r2SCAN+rVV10 run on InAlSnO5 (#14) finished: net magnetic moment = 0.00 μB/atom